First-principles data

At the r2SCAN meta-GGA level, fergusonite LuNbO4 shows an energy of formation of -3.5 eV per atom.
At the rSCAN level, MoPt2-type VPt2 (Immm) shows a density of states within about 0.4 eV of the Fermi level of 0.682 states/eV per atom.
According to DFT (PBEsol), BaLa2Co (R3m) has an energy of formation of 0.0 eV per atom.
At the r2SCAN meta-GGA level, CeSeCl (P4/nmm) shows a density of states within about 0.4 eV of the Fermi level of 0.971 states/eV per atom, a spin polarisation near the Fermi level of 99.83 % and a largest spin moment on one atom of 0.985 μB.
At the r2SCAN meta-GGA level, Ti3Ta (Pmmn) shows a density of states within about 0.4 eV of the Fermi level of 1.226 states/eV per atom.
According to r2SCAN meta-GGA, FeCoRuGe (P3m1) (SL with (m, n) = (3, 3)) has a volume of 12 Å³ per atom.
According to PET-MAD-S 1.6 (machine-learned potential), In2S (R-3m) has a volume of 26 Å³ per atom.
According to r2SCAN+rVV10, TiMoS2TeSe (P3m1) (SL with (m, n) = (2, 2)) has a density of states within about 0.4 eV of the Fermi level of 0.358 states/eV per atom.
According to r2SCAN meta-GGA, ZrTiGe4 (P2/c) (2 + 2 superlattice) has a volume of 17 Å³ per atom.
At the SevenNet-l3i5 (machine-learned potential) level, CaAuZn (Pnma) shows a bulk modulus of 55 GPa.
At the DFT-LDA level, V6MoFe (Pm-3) shows a density of states within about 0.4 eV of the Fermi level of 1.138 states/eV per atom.
At the CHGNet 0.3.0 (machine-learned potential) level, K2FeRuO6 (Fm-3m) (SL with (m, n) = (1, 1)) shows a volume of 12 Å³ per atom.